| crystal | system | functional | remark | result |
|---|---|---|---|---|
| Ge(100)-(2×1) with one Cl on each dimer atom and adsorbed MoF6 | intact molecule, surface coverage 0.78 nm^-2 | r2SCAN+rVV10 | the gap nearly closes, so it's sensitive to the cell and method | surface deformation energy 0.06 eV; adsorbate distortion energy 0.00 eV; interaction energy between the deformed adsorbate and the deformed surface -0.37 eV; E_ads,nl (nonlocal dispersion part of the adsorption energy) -0.26 eV |
| Si3Ge (P-4m2) with As on 12.5% of the Ge sites (1.5×10²¹ cm⁻³) | ordered alloy, periodic array of neutral dopants, at the undoped r2SCAN lattice, no spin-orbit coupling | HSE06 on r2SCAN geometries | not checked against measurements | electron–dopant scattering potential (rms matrix element × cell volume) for states 1.14 Å⁻¹ apart and 0.20 eV from the band edge 67 eV Å³ |